First-principles data

- Zn2Co3B2 in Cmmm: PBEsol+SOC magnetization M 0.16 Bohr magnetons per atom
- Al3K2 in I4/mmm: r2SCAN cell volume per atom 30.1 Å3/atom